Task: estimate the transition-state theory on HSE06-D3(BJ)//r²SCAN+rVV10 result for (cyclopentadienyl)tris(dimethylamido)hafnium adsorbed on a full inhibitor layer of butanethiol (bound by BuSH + OH* → C4H9S* + H2O; 3.3 per nm²), less one molecule per cell, on amorphous HfO2 with 6.7 OH per 100 Å² of surface (in-plane cell area 1.19 nm², pressure of the gas 10 Pa) (remark: not checked against measurements; one patch of a glass that a learned potential made; with estimated vibrations).
Answer: lg θeq for molecular adsorption at 250 °C, with no reactions considered -7.4

Task: estimate the rev-vdW-DF2//r²SCAN+rVV10 result for the reaction SiH3CH3(g) → SiH2CH3* + H* (dissociative adsorption) at the two atoms of one dimer (bare Ge and bare Ge) on biaxially strained (−3.0%) clean Ge(001)-(2×1) (periodic surface cell, 2.41 nm²) (remark: not checked against measurements).
Answer: precursor-state adsorption energy before reaction (negative = bound) -0.39 eV and product energy referenced to the separated reactants -1.21 eV

Q: What does r²SCAN on HSE06 geometries give for interstitial N in bixbyite In2O3 [Ia-3] (charge +1, spin 1, about C1 symmetry, nucleus: O with 1 N at 1.25 Å and 2 In at 2.19 to 2.36 Å, part of the defect, 1.25 Å from the atom with the most spin)?
A: The nuclear quadrupole coupling constant of ¹⁷O is -7.18 MHz and the spin density integrated over the atom's Voronoi cell is 0.608 electrons.

Q: What does HSE06 on r²SCAN geometries give for an O atom (bonded to 4 In at 2.18 to 2.30 Å) in amorphous In-Ga oxide (In:Ga = 1:1) (defect-free, quenched sample 4) (remark: such values missed their lab check; a learned potential made the glass)?
A: The ¹⁷O C_Q is 4.65 MHz.

Task: estimate the HSE06 (partly with r²SCAN force constants) + T-matrix and Boltzmann transport result for Te on Sb's site in zinc-blende GaSb [F-43m] (charge +1, no free-carrier scattering, 1e20 defects/cm³) (remark: the same calculation in r2SCAN missed its lab check on dopants that give free carriers; the defect's scattering is probably a little low).
Answer: relative lowering of the 300 K lattice thermal conductivity 11 % and 300 K thermal resistivity rise due to defects 3.1 m K/kW

Task: estimate the PBEsol (partly with r²SCAN force constants) + T-matrix and Boltzmann transport result for a substitutional iodine atom (I_Si) in Si (charge state +1, free-carrier scattering neglected) (remark: the same calculation in r2SCAN missed its lab check on dopants that give free carriers; rough, as its electronic state depends on the k-points).
Answer: critical defect concentration for a 10% drop in κL at 300 K 1.6e+18 per cm³ and critical defect concentration for a 50% drop in κL at 300 K 4e+19 per cm³

Q: What does r²SCAN+rVV10 give for the reaction GeH2* → Ge* + H2(g) (elimination from an adsorbed fragment; the group's H leaves with one of its own H atoms) bridging the two atoms of one dimer (Ge and Ge) on otherwise unpassivated Si(001)-(2×1) with Ge in the topmost layer (periodic surface cell, 2.36 nm²) (remark: the surface rearranged as it relaxed)?
A: The R(H-H) in the transition-state geometry, new bond is 1.05 Å, the R(Ge-H) in the transition-state geometry, shorter of the two bonds broken is 1.71 Å, the TS bond length of the longer of the two Ge–H bonds that are cleaved is 1.80 Å and the lower bound on the magnitude of the imaginary frequency at the transition state is 860 cm⁻¹.

Q: What does PBE0-D3(BJ)//ωB97X-D3(BJ) give for the gas-phase dissociative electron attachment e⁻ + SiHFCl → SiFCl + H⁻ (remark: not checked against measurements)?
A: The thermodynamic energy threshold E_thr at 0 K is 1.37 eV.

Task: estimate the HSE06 result for interstitial O near the interface of amorphous Al2O3 on amorphous InGaZn4O7 (2.3 Å into the amorphous Al2O3 from interface 2, bonded to 3 Al at charge 0, bonded to 3 Al at charge -2) (remark: one site in one model; a metastable level; the defect moves or rebonds away from this site; not converged with the cell's size; this method missed its lab check).
Answer: E(0/-1) − EV, with EV of amorphous InGaZn4O7 1.86 eV, depth of the (0/-1) defect level below the conduction band edge of amorphous InGaZn4O7 0.61 eV, E(0/-1) − EV, with EV of amorphous Al2O3 1.83 eV, depth of the (0/-1) defect level below the conduction band edge of amorphous Al2O3 3.60 eV, E(-1/-2) − EV, with EV of amorphous InGaZn4O7 1.41 eV and depth of the (-1/-2) defect level below the conduction band edge of amorphous InGaZn4O7 1.06 eV

Q: What does LDA give for perovskite CaTiO3 with 4 Zr for Ti in 8 formula units (one quasi-random cell, stress-free, space group P1, pseudocubic axes a ≤ b ≤ c, single domain at 0 K and fixed strain) (remark: the same calculation in r2SCAN+rVV10 missed its lab check; the cell is polar, so this may be a frozen ferroelectric's response; r2SCAN+rVV10 overestimates undoped CaTiO3's permittivity)?
A: The ⟨εs⟩ is 53.8, the static dielectric constant ε0 in the a direction is 70.6, the b-axis static k value is 49.6 and the static permittivity εc is 41.1.

Task: estimate the r²SCAN+rVV10 with HSE06 band edges result for interstitial Mo in h-BN [P63/mmc] (remark: a lower state may be missing).
Answer: zero-phonon line energy E_ZPL for capture of an electron by the defect with charge +1 2.80 eV, reorganisation energy λ for electron capture by a centre of charge +1 0.28 eV, mean phonon energy Eph for capture of an electron by the +1 charge state 129 meV, lower bound on the electron–phonon coupling strength (Huang–Rhys S) for electron capture at defect charge +1 2.2, classical ΔEb for nonradiative electron capture at charge +1 5.66 eV and 300 K emission peak width (FWHM) for capture of a CBM electron by the +1 charge state 0.45 eV

Task: estimate the r2SCAN result for Sc6Pb5 [Ibam] (r2SCAN-optimized geometry with lattice parameters c < a < b).
Answer: average Fermi velocity 2.26 ×10⁵ m/s

Task: estimate the RPBE//rev-vdW-DF2 result for the (110) surface of NiSi2 [Fm-3m] (remark: not checked against measurements).
Answer: WF 4.5 eV
Experiment gives NiSi2 (Fm-3m) a work function of 5.03 eV.

Q: What does HSE06 on r²SCAN geometries give for an O atom (bonded to 1 In, 2 Ga and 1 Zn; 3.54 Å from the defect) at interstitial H (charge -1; as H on metal; nearest metals Zn at 1.8 Å, In at 1.9 Å, Zn at 2.5 Å, In at 3.4 Å and Zn at 3.5 Å) in non-crystalline InGaZnO4 formed by cooling at 3 kelvin per picosecond (remark: such values missed their lab check; a learned potential made the glass; usually not the lowest form at this charge; includes a lasting rearrangement of the glass)?
A: The ¹⁷O C_Q is -1.50 MHz.

Task: estimate the RPBE//rev-vdW-DF2 result for Zr5Al4 [P63/mcm].
Answer: enthalpy of formation at 298 K (harmonic approximation) -0.415 eV/atom

Task: estimate the HSE06 result for interstitial H near the interface of orthorhombic HfO2(100) on amorphous SiO2 (0.8 Å into the amorphous SiO2 from interface 2, bonded to 1 O at charge +1, bonded to 2 Hf at charge -1) (remark: one site in one model; the H stays a proton, with its electrons on the stack's own atoms).
Answer: net spin magnetic moment in charge state 0 1 μB, minimum bond length at the H atom (H–O bond), charge state 0 1.042 Å, intrinsic atomic orbital charge, H atom, q = 0 0.28 e and Hirshfeld spin on the main spin-bearing atom, Hf, q = 0 0.45 μB

Task: estimate the r2SCAN result for an O atom (bonded to 4 In; 3.72 Å from the defect) at interstitial H (charge -1; as H on metal; nearest metals In at 1.9 Å, In at 2.0 Å, Ga at 2.8 Å, Ga at 3.0 Å and In at 3.1 Å) in In-Ga-Zn oxide (amorphous, 10:1:1 metal atomic ratio) (remark: not checked against measurements; a learned potential made the glass; usually not the lowest form at this charge; without the cell's charged background, about 0.2 eV higher per unit of positive charge; with the core hole its sign may differ).
Answer: O 1s binding energy shift in the initial-state approximation, relative to the O mean in the pristine film -0.40 eV and change in the atom's initial-state O 1s binding energy on introducing the defect -0.19 eV

Task: estimate the r²SCAN+rVV10 result for the reaction O-Hf(NEtMe)3* + H2O + H2O → O-Hf(NEtMe)2(OH)* + HNEtMe + H2O (co-reactant's ligand exchange; following O-H* + Hf(NEtMe)4 → O-Hf(NEtMe)3* + HNEtMe; the grafted Hf is bonded to one O and one OH of the surface) on α-cristobalite SiO2(101) terminated by 4.9 non-geminal single silanol groups per nm² (periodic surface cell, 1.63 nm²) (remark: this method missed its lab check on barriers).
Answer: activation energy from the adsorbed state 0.35 eV, ΔE‡ measured from the infinitely separated reactants -0.98 eV, activation energy of the reverse reaction starting from the adsorbed products 0.61 eV and effective energy barrier including the desorption step (largest climb from any state to any later state) 1.19 eV

Task: estimate the r²SCAN+rVV10 result for Sc-doped layered hexagonal GaN (25% of cation sites, layers held flat) (εxx = εyy = -3% referred to the wurtzite phase's (0001) plane, one SQS realization, Ga36Sc12N48).
Answer: ECN(Ga) 3.1, average bond length lav of Ga 1.831 Å, ECN(Sc) 3.9, average bond length lav of Sc 2.031 Å, ECN(N) 3.1 and average bond length lav of N 1.865 Å

Q: What does HSE06 on r²SCAN+rVV10 geometries give for an unsupported (100) nanosheet comprising 8 cationic layers of t-Hf0.5Zr0.5O2 (P42/nmc) (indices for lattice parameters 3.6, 3.6 and 5.2 Å, cation planes alternately Hf and Zr, ε_biaxial = -1.5%, pristine surfaces) (remark: not checked against measurements; the film left that phase as it relaxed, and what it became depends on the search)?
A: The surface excess energy per unit area, averaged over both sides and referenced to the equally strained crystal is 1.173 J/m², the ΔE vs. unstrained bulk m-phase (P21/c) is 467.8 meV per cation and the unsigned vacuum potential jump ΔV_vac between opposite faces is 0.00 eV.

Task: estimate the PBE0-D3(BJ)//ωB97X-D3(BJ) result for the gas-phase dissociation AsH2(NEt2) → AsH(NEt2) + H (remark: not checked against measurements).
Answer: BDE at 0 K 2.69 eV

Q: What does r²SCAN with HSE06 band edges give for B on O's site in MgAl2O4 spinel [Fd-3m] (remark: an unsure finite-size correction; such peaks were too low in GaN)?
A: The emission peak energy for radiative hole capture in charge state +2 is 2.23 eV.

Task: estimate the r²SCAN + defect scattering theory result for a palladium substitutional on copper (Pd_Cu) in CuAl2 [I4/mcm] (remark: not checked against measurements).
Answer: average residual resistivity per at.% over crystal directions, dilute limit 1.29 μΩ cm per at.%, a-axis residual resistivity per atomic percent in the dilute limit 1.32 μΩ cm per at.% and Δρ0,c per at.% in the dilute limit 1.24 μΩ cm per at.%

Task: estimate the r²SCAN+rVV10//rev-vdW-DF2 result for CH2CC(O)CCHCHC* → CHCC(O)CCHCHC* + H* on Ir(111) (remark: not checked against measurements).
Answer: ΔE_rxn (species adsorbed separately) -0.28 eV